Within transition-state theory on optB88-vdW//r2SCAN+rVV10, the reaction [C2H3O2]* + AlMe3 → Me* + [C2H3O2]AlMe2* (AlMe3 = trimethylaluminium) at a full inhibitor layer of acetic acid (bound by AcOH + OH* → C2H3O2* + H2O; 5.4 per nm²) on amorphous Al2O3 surface bearing 7.2 OH groups per nm² (1.11 nm² cell, gas at 10 Pa) (remark: not checked against measurements; from a constrained structure, not a true saddle; one patch of a glass that a learned potential made; the reference layer relaxed to a lower form; the slab has a lower form; with estimated vibrations) is found to have a log k (base 10, k in s⁻¹) for the surface reaction from the adsorbed state at 250 °C of -7.5. Within transition-state theory with Eckart tunneling on r2SCAN-D4//ωB97X-D3(BJ), the gas-phase protolysis Rh(C2H4)2Cp + HCl → Rh(C2H4)2Cl + CpH (remark: the same calculation in ωB97M-V missed its lab check on rates; a lower saddle may exist) is found to have a log10 of the high-pressure-limit rate constant (cm³ molecule⁻¹ s⁻¹) at 100 °C of -25.1, a log10 of the high-pressure-limit rate constant (cm³ molecule⁻¹ s⁻¹) at 200 °C of -22.7, a log10 of the high-pressure-limit rate constant (cm³ molecule⁻¹ s⁻¹) at 300 °C of -21.0 and a log10 of the high-pressure-limit rate constant (cm³ molecule⁻¹ s⁻¹) at 400 °C of -19.9. The reaction Mg* + 2 Cl* + 2 Hacac(g) → Mg vacancy + Mg(acac)2(g) + 2 HCl(g) at a top Mg atom (originally bonded to 5 Cl) on MgCl2 surface with (10-14) orientation (1.56 nm² cell) was studied in r2SCAN+rVV10 (remark: this method missed its lab check on which materials etch), where its overall reaction energy per removed atom equals 2.21 eV. Within hybrid DFT (HSE06), a Si dangling bond back-bonded to three O atoms near the interface of SiO2 on Si0.75Ge0.25(001) strained to Si (3.6 Å into the amorphous SiO2 from interface 2, total charge 0, reaction: Si-Cl + H2O → Si-OH + HCl) (remark: one path at one site in one model; not checked against measurements) is found to have an ETS − [E(neutral passivated site) + E(H2O, gas)] of 1.21 eV and a FS energy vs. lone neutral passivated center and H2O(g) of -0.13 eV. Within LAK on r2SCAN geometries, R3m InGaZnO4 with 25% of the In atoms replaced by Tl (3.1×10²¹ cm⁻³) (crystal with Ga and Zn in separate layers, periodic array of neutral dopants, at the undoped r2SCAN lattice, no spin-orbit coupling) (remark: not checked against measurements) is found to have a relative conduction band velocity at EF assuming one electron per dopant (doped over undoped, with the dopant-array band-folding correction) of 0.98, a spectral weight of the unfolded conduction band at the level corresponding to one electron per dopant of 70 %, a projection of the conduction band onto Tl atoms at the Fermi energy for one electron per dopant atom of 29 % and a projected weight of the undoped conduction band on the atom to be replaced, at the level one electron per dopant would reach of 5.9 %. interstitial H2 in a-InGaZnO with In:Ga:Zn = 2:1:1 (mean over sites beside voids, Fermi level at the conduction band minimum, against H2 gas) was studied in DFT (r2SCAN) (remark: a learned potential made the glass; not checked against measurements), where its energy of formation at charge 0 with H2 remaining intact equals 0.15 eV. Shear displacement of 1/2[1-10] across the (111) slip plane in magnesium oxide [Fm-3m] was studied in LDA on r2SCAN geometries (remark: not checked against measurements), where its γus (normal relaxation only) equals 2533 mJ/m². the gas-phase oxidative addition Rh(C2H4)(acac) + SiH2Cl2 → Rh(SiH2Cl)(C2H4)(acac)Cl (acac: acetylacetonate) was studied in ωB97M-V//ωB97X-D3(BJ) (remark: this method missed its lab check on activation energies), where its enthalpy of activation at 298 K (singlet pathway, from separated reactants) equals -81.8 kJ mol⁻¹. Within RPBE//rev-vdW-DF2, MoF6 adsorbed on Mo(110) precovered with 5.3 CH3 per nm² (1.12 nm² cell) (remark: the same calculation in rev-vdW-DF2 missed its lab check on clean surfaces) is found to have a surface binding energy of the adsorbate, Eb (negative if bound) of -0.93 eV. the process e⁻ + NbO(OH) → NbO + OH⁻ (dissociative attachment, gas phase) was studied in PBE0-D3(BJ)//ωB97X-D3(BJ) (remark: not checked against measurements), where its thermodynamic threshold (T = 0 K) equals 2.92 eV. Within r2SCAN-D4/SMD//B3LYP-D4 with no outer waters, the aqueous conversion of [Co(C4H4NO2)(H2O)5]⁺ (octahedral, quartet, ligand bound by 1 amide N) to [Co(C4H4NO2)(H2O)4]⁺ (trigonal bipyramidal, quartet, ligand bound by 1 amide N) (balanced by liquid water; ligand, in any protonation state: succinimidate) (remark: not checked against measurements) is found to have a standard ΔG at 25 °C of 20.2 kJ mol⁻¹. Within DFT (r2SCAN), an O atom (bonded to 1 Ga and 3 Zn; to 1 Ga and 2 Zn without the defect; 2.42 Å from the defect) at interstitial H (charge -1; as H on metal; nearest metals Zn at 1.7 Å, Zn at 1.8 Å, Ga at 2.2 Å, Zn at 2.9 Å and Zn at 3.1 Å) in amorphous In-Ga-Zn oxide (In:Ga:Zn = 1:1:2) (remark: not checked against measurements; a learned potential made the glass; usually not the lowest form at this charge; includes a lasting rearrangement of the glass; without the cell's charged background, about 0.2 eV higher per unit of positive charge; with the core hole its sign may differ) is found to have an O 1s BE shift (initial state only) vs. mean O BE of the defect-free film of 0.15 eV and an initial-state ΔBE(O 1s) vs. the same atom without the defect of -0.03 eV. B on As's site in zinc-blende GaAs [F-43m] (in its lowest form at each charge) was studied in DFT (r2SCAN), where its isotropic elastic dipole in charge state -2 with the Fermi level at the VBM (positive for lattice expansion) equals -8.1 eV. Within DFT (r2SCAN), an O atom (bonded to 1 In and 3 Zn; 3.98 Å from the defect) at interstitial H (charge -1; as H on metal; nearest metals Zn at 1.6 Å, In at 2.1 Å, Zn at 2.5 Å, Ga at 2.5 Å and Zn at 3.2 Å) in amorphous In-Ga-Zn oxide (In:Ga:Zn = 2:1:2) (remark: such values missed their lab check; a learned potential made the glass; usually not the lowest form at this charge; includes a lasting rearrangement of the glass) is found to have a C_Q (e²qQ/h) of ¹⁷O of 1.94 MHz and an EFG tensor asymmetry of 0.38. Within LAK on r2SCAN geometries, an O atom (bonded to 1 Ga and 2 Zn; 2.68 Å from the defect) at interstitial H (charge -1; as H on metal; nearest metals Zn at 1.6 Å, Zn at 1.8 Å, Ga at 2.8 Å, Ga at 2.9 Å and Ga at 3.1 Å) in a-GaZnO (Ga:Zn = 1:2) (remark: such values missed their lab check; a learned potential made the glass; usually not the lowest form at this charge) is found to have a C_Q (e²qQ/h) of ¹⁷O of 5.06 MHz. Within LAK on r2SCAN geometries, an In atom (bonded to 6 O at 2.11 to 2.24 Å) in amorphous indium gallium zinc oxide with an atomic ratio of In:Ga:Zn = 2:2:1 (defect-free, quenched sample 2) (remark: such values missed their lab check, which had only other elements; a learned potential made the glass) is found to have a C_Q(¹¹⁵In) of 134 MHz. hcp hafnium [P6_3/mmc] (r2SCAN structure) was studied in r2SCAN + SOC, where its mean Fermi velocity vF equals 5.00 ×10⁵ m/s. Substitutional Zr on the Al sublattice paired with a single Al vacancy in zirconium trialuminide [I4/mmm] (D023 structure) was studied in r2SCAN + transition-state theory with r2SCAN vibrations (remark: this method missed its lab check on diffusion in compounds), where its log10 of the defect diffusivity in the basal plane in cm²/s at 300 °C equals -14.2. An H atom (neighbours In at 1.94 Å (which has 5 O), In at 2.23 Å (5 O); nearest O at 2.65 and 2.76 Å) at an O vacancy holding two H (charge +2; as one H on metal and a hydroxyl; the missing O was bonded to 3 In and 1 Ga; nearest metals In at 2.1 Å, In at 2.2 Å, Ga at 2.3 Å, In at 2.4 Å and Ga at 3.4 Å) in amorphous form of InGaZnO4 was studied in LAK on r2SCAN geometries (remark: such values missed their lab check, which had only other elements; a learned potential made the glass), where its ²H C_Q equals 0.026 MHz and its EFG tensor asymmetry equals 0.53. Silicon-site cobalt (Co_{Si}) in 4H-silicon carbide [P6_3mc] (4H polytype, charge -2, spin 3/2, on the hexagonal site of Si, about C3v symmetry, nucleus: C with 4 Si at 1.87 to 1.90 Å, 4.77 Å from the atom with the most spin, mean of 9 alike) was studied in r2SCAN on HSE06 geometries (remark: in a test radical the isotropic part was over 25% off the all-electron value), where its ¹³C Fermi contact term a equals 3.26 MHz and its b(¹³C) (where A∥ = a + 2b) equals 0.52 MHz. Within r2SCAN+rVV10, the reaction GeCl2(g) → GeCl2* (addition to dangling bonds; the Ge atom bridges the two sites) at two neighbouring rebonded atoms at a step's foot (bare Si and bare Si) on otherwise hydrogen-terminated Si(001) 2x1 surface with rebonded SB-type steps (4.73 nm² cell) (remark: not checked against measurements; other bonds change too) is found to have an E_rxn (product vs. separated reactants) of -2.19 eV. Within rev-vdW-DF2//r2SCAN+rVV10, the reaction O-WF5* + SiH4 → O-WHF4* + SiH3F (ligand swap with a co-reactant; following O-H* + WF6 → O-WF5* + HF; the grafted W is bonded to one O of the surface) on α-cristobalite SiO2(101) with 4.9 single silanols per nm² (1.63 nm² cell) (remark: not checked against measurements) is found to have an E_ads before reaction (negative = bound) of -0.24 eV, a reaction energy after desorption of the gaseous product, relative to the separated reactants of 0.44 eV, a ΔE_rxn from the separated reactants to the separated products, at the most favourable site found of 0.48 eV, an energy of reaction from isolated reactants to adsorbed products, before any product desorbs of 0.29 eV and a desorption energy of the gaseous product of 0.15 eV. a freestanding Hf0.5Zr0.5O2 membrane with (101) faces and 3 cation layers, derived from the tetragonal P42/nmc polymorph (indexed on a 3.6 × 3.6 × 5.2 Å cell, Hf and Zr in alternate planes, bare) was studied in r2SCAN+rVV10 (remark: not checked against measurements), where its parent bulk phase energy with the monoclinic (P21/c) bulk set to zero equals 94.9 meV per cation. the solution-phase reaction H3PO4 + GeF3(OSiH3) → P(O)(OH)2(OGeF3) + SiH3(OH) (solvent: water) (undissociated molecules at 1 mol/L in pure water, no explicit solvent) was studied in DLPNO-CCSD(T)/CBS//B3LYP-D4 plus ωB97M-V/SMD solvation (remark: checked against only a few measurements), where its reaction free energy at 25 °C equals 20.9 kJ mol⁻¹.